Q: What does AMSET without the carriers' screening of phonons (r2SCAN's bands fitted to HSE06's, with spin-orbit coupling) give for Bi4Al2Ba3 (space group C2/c, #15) (temperature: 900, bands: hse06, carriers: holes, doping: 19)?
A: The μp at 900 K from AMSET is 33 cm2/V·s, the second-best-axis μp at 900 K computed with AMSET is 22 cm2/V·s, the ratio of POP to total scattering rate for holes in the pristine crystal at T = 900 K is 97 %, the 1/τ_POP (holes, pure crystal, 900 K) is 167.0 per ps, the hole mobility at p = 10¹⁹ cm⁻³ and 900 K (AMSET) is 29 cm2/V·s and the AMSET-predicted p-type electrical conductivity at a carrier density of 10¹⁹ cm⁻³ and T = 900 K is 54 S/cm.

Task: estimate the AMSET without the carriers' screening of phonons (r2SCAN's bands fitted to HSE06's, with spin-orbit coupling) result for ScGeSbTe4 (space group Pnma, #62) (temperature: 900, bands: hse06, carriers: holes, doping: 19).
Answer: μp at 900 K from AMSET 39 cm2/V·s, second-best-axis μp at 900 K computed with AMSET 34 cm2/V·s, ratio of POP to total scattering rate for holes in the pristine crystal at T = 900 K 93 %, 1/τ_POP (holes, pure crystal, 900 K) 121.5 per ps, hole mobility at p = 10¹⁹ cm⁻³ and 900 K (AMSET) 37 cm2/V·s and AMSET-predicted p-type electrical conductivity at a carrier density of 10¹⁹ cm⁻³ and T = 900 K 67 S/cm

Task: estimate the AMSET without the carriers' screening of phonons (r2SCAN's bands fitted to HSE06's, with spin-orbit coupling) result for ZrIBr (space group Pnnm, #58) (temperature: 900, bands: hse06, carriers: holes, doping: 19).
Answer: μp at 900 K from AMSET 221 cm2/V·s, second-best-axis μp at 900 K computed with AMSET 322 cm2/V·s, ratio of POP to total scattering rate for holes in the pristine crystal at T = 900 K 73 %, 1/τ_POP (holes, pure crystal, 900 K) 8.5 per ps, hole mobility at p = 10¹⁹ cm⁻³ and 900 K (AMSET) 80 cm2/V·s and AMSET-predicted p-type electrical conductivity at a carrier density of 10¹⁹ cm⁻³ and T = 900 K 129 S/cm

Task: estimate the AMSET without the carriers' screening of phonons (r2SCAN's bands fitted to HSE06's, with spin-orbit coupling) result for CoPaGe (space group Pnma, #62).
Answer: μp at 900 K from AMSET 18 cm2/V·s, (S²σ)_max for hole doping (AMSET, T = 900 K) 50.0 μW/(cm K²), Seebeck coefficient calculated with AMSET at 900 K and a hole concentration of 10¹⁹ cm⁻³ 197 uV/K, peak p-type ZT at 900 K with an assumed lattice thermal conductivity 1.69, second-best-axis μp at 900 K computed with AMSET 20 cm2/V·s and 1/τ_POP (holes, pure crystal, 900 K) 70.9 per ps

Task: estimate the AMSET without the carriers' screening of phonons (r2SCAN's bands fitted to HSE06's, with spin-orbit coupling) result for InZnHgCuTe4 (space group I-4, #82) (temperature: 900, bands: hse06, carriers: holes, doping: 19).
Answer: μp at 900 K from AMSET 27 cm2/V·s, second-best-axis μp at 900 K computed with AMSET 26 cm2/V·s, ratio of POP to total scattering rate for holes in the pristine crystal at T = 900 K 92 %, 1/τ_POP (holes, pure crystal, 900 K) 113.8 per ps, hole mobility at p = 10¹⁹ cm⁻³ and 900 K (AMSET) 25 cm2/V·s and AMSET-predicted p-type electrical conductivity at a carrier density of 10¹⁹ cm⁻³ and T = 900 K 40 S/cm

Q: What does AMSET without the carriers' screening of phonons (r2SCAN's bands fitted to HSE06's, with spin-orbit coupling) give for ordered Mg0.5Cd0.5Sb (space group P212121, #19) (temperature: 900, bands: hse06, carriers: holes, doping: 19)?
A: The μp at 900 K from AMSET is 40 cm2/V·s, the second-best-axis μp at 900 K computed with AMSET is 33 cm2/V·s, the ratio of POP to total scattering rate for holes in the pristine crystal at T = 900 K is 97 %, the 1/τ_POP (holes, pure crystal, 900 K) is 90.5 per ps, the hole mobility at p = 10¹⁹ cm⁻³ and 900 K (AMSET) is 37 cm2/V·s and the AMSET-predicted p-type electrical conductivity at a carrier density of 10¹⁹ cm⁻³ and T = 900 K is 59 S/cm.

Task: estimate the AMSET without the carriers' screening of phonons (r2SCAN's bands fitted to HSE06's, with spin-orbit coupling) result for In6S7 (space group P21/m, #11) (temperature: 900, bands: hse06, carriers: holes, doping: 19).
Answer: μp at 900 K from AMSET 5 cm2/V·s, second-best-axis μp at 900 K computed with AMSET 6 cm2/V·s, ratio of POP to total scattering rate for holes in the pristine crystal at T = 900 K 95 %, 1/τ_POP (holes, pure crystal, 900 K) 471.9 per ps, hole mobility at p = 10¹⁹ cm⁻³ and 900 K (AMSET) 5 cm2/V·s and AMSET-predicted p-type electrical conductivity at a carrier density of 10¹⁹ cm⁻³ and T = 900 K 8 S/cm

Q: What does AMSET without the carriers' screening of phonons (r2SCAN's bands fitted to HSE06's, with spin-orbit coupling) give for InAgTeSe (space group I212121, #24) (temperature: 900, bands: hse06, carriers: holes, doping: 19)?
A: The μp at 900 K from AMSET is 14 cm2/V·s, the second-best-axis μp at 900 K computed with AMSET is 14 cm2/V·s, the ratio of POP to total scattering rate for holes in the pristine crystal at T = 900 K is 89 %, the 1/τ_POP (holes, pure crystal, 900 K) is 140.7 per ps, the hole mobility at p = 10¹⁹ cm⁻³ and 900 K (AMSET) is 12 cm2/V·s and the AMSET-predicted p-type electrical conductivity at a carrier density of 10¹⁹ cm⁻³ and T = 900 K is 20 S/cm.

Task: estimate the AMSET without the carriers' screening of phonons (r2SCAN's bands fitted to HSE06's, with spin-orbit coupling) result for MgCuAgGeTe4 (space group I-4, #82) (temperature: 900, bands: hse06, carriers: holes, doping: 19).
Answer: μp at 900 K from AMSET 44 cm2/V·s, second-best-axis μp at 900 K computed with AMSET 42 cm2/V·s, ratio of POP to total scattering rate for holes in the pristine crystal at T = 900 K 86 %, 1/τ_POP (holes, pure crystal, 900 K) 55.2 per ps, hole mobility at p = 10¹⁹ cm⁻³ and 900 K (AMSET) 35 cm2/V·s and AMSET-predicted p-type electrical conductivity at a carrier density of 10¹⁹ cm⁻³ and T = 900 K 57 S/cm

Task: estimate the AMSET without the carriers' screening of phonons (r2SCAN's bands fitted to HSE06's, with spin-orbit coupling) result for Bi3Au3La3As (space group R3c, #161) (temperature: 900, bands: hse06, carriers: holes, doping: 19).
Answer: μp at 900 K from AMSET 20 cm2/V·s, second-best-axis μp at 900 K computed with AMSET 20 cm2/V·s, ratio of POP to total scattering rate for holes in the pristine crystal at T = 900 K 95 %, 1/τ_POP (holes, pure crystal, 900 K) 60.7 per ps, hole mobility at p = 10¹⁹ cm⁻³ and 900 K (AMSET) 18 cm2/V·s and AMSET-predicted p-type electrical conductivity at a carrier density of 10¹⁹ cm⁻³ and T = 900 K 86 S/cm

Task: estimate the AMSET without the carriers' screening of phonons (r2SCAN's bands fitted to HSE06's, with spin-orbit coupling) result for CdAg2GeS4 (space group Pna21, #33).
Answer: μp at 900 K from AMSET 2 cm2/V·s, (S²σ)_max for hole doping (AMSET, T = 900 K) 4.0 μW/(cm K²), Seebeck coefficient calculated with AMSET at 900 K and a hole concentration of 10¹⁹ cm⁻³ 536 uV/K, peak p-type ZT at 900 K with an assumed lattice thermal conductivity 0.32, second-best-axis μp at 900 K computed with AMSET 2 cm2/V·s and 1/τ_POP (holes, pure crystal, 900 K) 437.7 per ps

Task: estimate the AMSET without the carriers' screening of phonons (r2SCAN's bands fitted to HSE06's, with spin-orbit coupling) result for Ir2TiHfLi2GeSi (space group R3m, #160) (temperature: 900, bands: hse06, carriers: holes, doping: 19).
Answer: μp at 900 K from AMSET 9 cm2/V·s, second-best-axis μp at 900 K computed with AMSET 9 cm2/V·s, ratio of POP to total scattering rate for holes in the pristine crystal at T = 900 K 94 %, 1/τ_POP (holes, pure crystal, 900 K) 145.8 per ps, hole mobility at p = 10¹⁹ cm⁻³ and 900 K (AMSET) 9 cm2/V·s and AMSET-predicted p-type electrical conductivity at a carrier density of 10¹⁹ cm⁻³ and T = 900 K 14 S/cm

Q: What does AMSET without the carriers' screening of phonons (r2SCAN's bands fitted to HSE06's, with spin-orbit coupling) give for CdSb-type ZnAs (temperature: 900, bands: hse06, carriers: holes, doping: 19)?
A: The μp at 900 K from AMSET is 70 cm2/V·s, the second-best-axis μp at 900 K computed with AMSET is 70 cm2/V·s, the ratio of POP to total scattering rate for holes in the pristine crystal at T = 900 K is 97 %, the 1/τ_POP (holes, pure crystal, 900 K) is 67.0 per ps, the hole mobility at p = 10¹⁹ cm⁻³ and 900 K (AMSET) is 63 cm2/V·s and the AMSET-predicted p-type electrical conductivity at a carrier density of 10¹⁹ cm⁻³ and T = 900 K is 102 S/cm.

Q: What does AMSET without the carriers' screening of phonons (r2SCAN's bands fitted to HSE06's, with spin-orbit coupling) give for MgKSb (space group P4/nmm, #129)?
A: The μp at 900 K from AMSET is 5 cm2/V·s, the (S²σ)_max for hole doping (AMSET, T = 900 K) is 6.5 μW/(cm K²), the Seebeck coefficient calculated with AMSET at 900 K and a hole concentration of 10¹⁹ cm⁻³ is 447 uV/K, the peak p-type ZT at 900 K with an assumed lattice thermal conductivity is 0.42, the second-best-axis μp at 900 K computed with AMSET is 8 cm2/V·s and the 1/τ_POP (holes, pure crystal, 900 K) is 358.3 per ps.

Q: What does AMSET without the carriers' screening of phonons (r2SCAN's bands fitted to HSE06's, with spin-orbit coupling) give for Ag2ZnSiTe4 (space group I-4) (temperature: 900, bands: hse06, carriers: holes, doping: 19)?
A: The μp at 900 K from AMSET is 31 cm2/V·s, the second-best-axis μp at 900 K computed with AMSET is 30 cm2/V·s, the ratio of POP to total scattering rate for holes in the pristine crystal at T = 900 K is 87 %, the 1/τ_POP (holes, pure crystal, 900 K) is 86.7 per ps, the hole mobility at p = 10¹⁹ cm⁻³ and 900 K (AMSET) is 25 cm2/V·s and the AMSET-predicted p-type electrical conductivity at a carrier density of 10¹⁹ cm⁻³ and T = 900 K is 40 S/cm.

Task: estimate the AMSET without the carriers' screening of phonons (r2SCAN's bands fitted to HSE06's, with spin-orbit coupling) result for ThIrSb (space group F-43m) (temperature: 900, bands: hse06, carriers: holes, doping: 19).
Answer: μp at 900 K from AMSET 28 cm2/V·s, second-best-axis μp at 900 K computed with AMSET 28 cm2/V·s, ratio of POP to total scattering rate for holes in the pristine crystal at T = 900 K 87 %, 1/τ_POP (holes, pure crystal, 900 K) 79.8 per ps, hole mobility at p = 10¹⁹ cm⁻³ and 900 K (AMSET) 26 cm2/V·s and AMSET-predicted p-type electrical conductivity at a carrier density of 10¹⁹ cm⁻³ and T = 900 K 41 S/cm

Task: estimate the AMSET without the carriers' screening of phonons (r2SCAN's bands fitted to HSE06's, with spin-orbit coupling) result for Bi3SbS6 (space group R-3m, #166) (temperature: 900, bands: hse06, carriers: holes, doping: 19).
Answer: μp at 900 K from AMSET 1 cm2/V·s, second-best-axis μp at 900 K computed with AMSET 1 cm2/V·s, ratio of POP to total scattering rate for holes in the pristine crystal at T = 900 K 97 %, 1/τ_POP (holes, pure crystal, 900 K) 560.6 per ps, hole mobility at p = 10¹⁹ cm⁻³ and 900 K (AMSET) 1 cm2/V·s and AMSET-predicted p-type electrical conductivity at a carrier density of 10¹⁹ cm⁻³ and T = 900 K 10 S/cm

Task: estimate the AMSET without the carriers' screening of phonons (r2SCAN's bands fitted to HSE06's, with spin-orbit coupling) result for Al2Ca3As4 (space group C2/c, #15).
Answer: μp at 900 K from AMSET 15 cm2/V·s, (S²σ)_max for hole doping (AMSET, T = 900 K) 4.2 μW/(cm K²), Seebeck coefficient calculated with AMSET at 900 K and a hole concentration of 10¹⁹ cm⁻³ 322 uV/K, peak p-type ZT at 900 K with an assumed lattice thermal conductivity 0.31, second-best-axis μp at 900 K computed with AMSET 10 cm2/V·s and 1/τ_POP (holes, pure crystal, 900 K) 251.2 per ps

Task: estimate the AMSET without the carriers' screening of phonons (r2SCAN's bands fitted to HSE06's, with spin-orbit coupling) result for Sr3BiN (space group Pm-3m) (temperature: 900, bands: hse06, carriers: holes, doping: 19).
Answer: μp at 900 K from AMSET 30 cm2/V·s, second-best-axis μp at 900 K computed with AMSET 30 cm2/V·s, ratio of POP to total scattering rate for holes in the pristine crystal at T = 900 K 98 %, 1/τ_POP (holes, pure crystal, 900 K) 218.8 per ps, hole mobility at p = 10¹⁹ cm⁻³ and 900 K (AMSET) 28 cm2/V·s and AMSET-predicted p-type electrical conductivity at a carrier density of 10¹⁹ cm⁻³ and T = 900 K 45 S/cm

Q: What does AMSET without the carriers' screening of phonons (r2SCAN's bands fitted to HSE06's, with spin-orbit coupling) give for YGeTe3 (space group Cmc21, #36) (temperature: 900, bands: hse06, carriers: holes, doping: 19)?
A: The μp at 900 K from AMSET is 18 cm2/V·s, the second-best-axis μp at 900 K computed with AMSET is 22 cm2/V·s, the ratio of POP to total scattering rate for holes in the pristine crystal at T = 900 K is 93 %, the 1/τ_POP (holes, pure crystal, 900 K) is 141.4 per ps, the hole mobility at p = 10¹⁹ cm⁻³ and 900 K (AMSET) is 15 cm2/V·s and the AMSET-predicted p-type electrical conductivity at a carrier density of 10¹⁹ cm⁻³ and T = 900 K is 24 S/cm.

Q: What does AMSET without the carriers' screening of phonons (r2SCAN's bands fitted to HSE06's, with spin-orbit coupling) give for Bi2Sn2Ca7 (space group R-3m, #166) (temperature: 900, bands: hse06, carriers: holes, doping: 19)?
A: The μp at 900 K from AMSET is 2 cm2/V·s, the second-best-axis μp at 900 K computed with AMSET is 2 cm2/V·s, the ratio of POP to total scattering rate for holes in the pristine crystal at T = 900 K is 87 %, the 1/τ_POP (holes, pure crystal, 900 K) is 358.3 per ps, the hole mobility at p = 10¹⁹ cm⁻³ and 900 K (AMSET) is 2 cm2/V·s and the AMSET-predicted p-type electrical conductivity at a carrier density of 10¹⁹ cm⁻³ and T = 900 K is 3 S/cm.

Task: estimate the AMSET without the carriers' screening of phonons (r2SCAN's bands fitted to HSE06's, with spin-orbit coupling) result for HgMg2Te3 (space group I-4m2, #119) (temperature: 900, bands: hse06, carriers: holes, doping: 19).
Answer: μp at 900 K from AMSET 5 cm2/V·s, second-best-axis μp at 900 K computed with AMSET 6 cm2/V·s, ratio of POP to total scattering rate for holes in the pristine crystal at T = 900 K 96 %, 1/τ_POP (holes, pure crystal, 900 K) 370.7 per ps, hole mobility at p = 10¹⁹ cm⁻³ and 900 K (AMSET) 5 cm2/V·s and AMSET-predicted p-type electrical conductivity at a carrier density of 10¹⁹ cm⁻³ and T = 900 K 8 S/cm

Task: estimate the AMSET without the carriers' screening of phonons (r2SCAN's bands fitted to HSE06's, with spin-orbit coupling) result for ZnAg2GeTe4 (space group Pc, #7) (temperature: 900, bands: hse06, carriers: holes, doping: 19).
Answer: μp at 900 K from AMSET 35 cm2/V·s, second-best-axis μp at 900 K computed with AMSET 33 cm2/V·s, ratio of POP to total scattering rate for holes in the pristine crystal at T = 900 K 87 %, 1/τ_POP (holes, pure crystal, 900 K) 69.5 per ps, hole mobility at p = 10¹⁹ cm⁻³ and 900 K (AMSET) 30 cm2/V·s and AMSET-predicted p-type electrical conductivity at a carrier density of 10¹⁹ cm⁻³ and T = 900 K 48 S/cm

Q: What does AMSET without the carriers' screening of phonons (r2SCAN's bands fitted to HSE06's, with spin-orbit coupling) give for cubic perovskite SnBaO3?
A: The μp at 900 K from AMSET is 1 cm2/V·s, the (S²σ)_max for hole doping (AMSET, T = 900 K) is 6.1 μW/(cm K²), the Seebeck coefficient calculated with AMSET at 900 K and a hole concentration of 10¹⁹ cm⁻³ is 646 uV/K, the peak p-type ZT at 900 K with an assumed lattice thermal conductivity is 0.48, the second-best-axis μp at 900 K computed with AMSET is 1 cm2/V·s and the 1/τ_POP (holes, pure crystal, 900 K) is 1173.7 per ps.

Q: What does AMSET without the carriers' screening of phonons (r2SCAN's bands fitted to HSE06's, with spin-orbit coupling) give for La3Cu3BiSb3 (space group R3c) (temperature: 900, bands: hse06, carriers: holes, doping: 19)?
A: The μp at 900 K from AMSET is 41 cm2/V·s, the second-best-axis μp at 900 K computed with AMSET is 38 cm2/V·s, the ratio of POP to total scattering rate for holes in the pristine crystal at T = 900 K is 94 %, the 1/τ_POP (holes, pure crystal, 900 K) is 46.1 per ps, the hole mobility at p = 10¹⁹ cm⁻³ and 900 K (AMSET) is 38 cm2/V·s and the AMSET-predicted p-type electrical conductivity at a carrier density of 10¹⁹ cm⁻³ and T = 900 K is 232 S/cm.

Q: What does AMSET without the carriers' screening of phonons (r2SCAN's bands fitted to HSE06's, with spin-orbit coupling) give for AuAg2Y3Te6 (space group P31m, #157) (temperature: 900, bands: hse06, carriers: holes, doping: 19)?
A: The μp at 900 K from AMSET is 15 cm2/V·s, the second-best-axis μp at 900 K computed with AMSET is 13 cm2/V·s, the ratio of POP to total scattering rate for holes in the pristine crystal at T = 900 K is 96 %, the 1/τ_POP (holes, pure crystal, 900 K) is 214.4 per ps, the hole mobility at p = 10¹⁹ cm⁻³ and 900 K (AMSET) is 15 cm2/V·s and the AMSET-predicted p-type electrical conductivity at a carrier density of 10¹⁹ cm⁻³ and T = 900 K is 23 S/cm.

Q: What does AMSET without the carriers' screening of phonons (r2SCAN's bands fitted to HSE06's, with spin-orbit coupling) give for MgNaAs (space group P4/nmm, #129) (temperature: 900, bands: hse06, carriers: holes, doping: 19)?
A: The μp at 900 K from AMSET is 3 cm2/V·s, the second-best-axis μp at 900 K computed with AMSET is 4 cm2/V·s, the ratio of POP to total scattering rate for holes in the pristine crystal at T = 900 K is 95 %, the 1/τ_POP (holes, pure crystal, 900 K) is 561.3 per ps, the hole mobility at p = 10¹⁹ cm⁻³ and 900 K (AMSET) is 3 cm2/V·s and the AMSET-predicted p-type electrical conductivity at a carrier density of 10¹⁹ cm⁻³ and T = 900 K is 5 S/cm.

Q: What does AMSET without the carriers' screening of phonons (r2SCAN's bands fitted to HSE06's, with spin-orbit coupling) give for olivine-type Mg2GeSe4?
A: The μp at 900 K from AMSET is 2 cm2/V·s, the (S²σ)_max for hole doping (AMSET, T = 900 K) is 3.7 μW/(cm K²), the Seebeck coefficient calculated with AMSET at 900 K and a hole concentration of 10¹⁹ cm⁻³ is 507 uV/K, the peak p-type ZT at 900 K with an assumed lattice thermal conductivity is 0.29, the second-best-axis μp at 900 K computed with AMSET is 1 cm2/V·s and the 1/τ_POP (holes, pure crystal, 900 K) is 477.1 per ps.

Task: estimate the AMSET without the carriers' screening of phonons (r2SCAN's bands fitted to HSE06's, with spin-orbit coupling) result for Ga6LiSi (space group Imma, #74).
Answer: μp at 900 K from AMSET 64 cm2/V·s, (S²σ)_max for hole doping (AMSET, T = 900 K) 48.5 μW/(cm K²), Seebeck coefficient calculated with AMSET at 900 K and a hole concentration of 10¹⁹ cm⁻³ 436 uV/K, peak p-type ZT at 900 K with an assumed lattice thermal conductivity 2.03, second-best-axis μp at 900 K computed with AMSET 57 cm2/V·s and 1/τ_POP (holes, pure crystal, 900 K) 52.8 per ps